Crystal; Symmetry; Case; Theory; Formation enthalpy [eV atom⁻¹]
In8Mo12O47(CO); P1, no. 1; no spin; r²SCAN; -2.0